Computed values

formula; space group; system; method; remark; isotropic ⁶⁹Ga hyperfine coupling a [MHz]; axial ⁶⁹Ga hyperfine coupling b (A∥ = a + 2b) [MHz]
wurtzite GaN; P63mc; K on Ga's site, charge +1, spin 3/2, about Cs symmetry, nucleus: Ga with 4 N at 1.95 Å, 2.79 Å from the atom with the most spin; PBEsol on HSE06 geometries; "a state with opposed spins is lower; the ground state is unsure; the isotropic part lacks core polarization"; -2.23; 0.13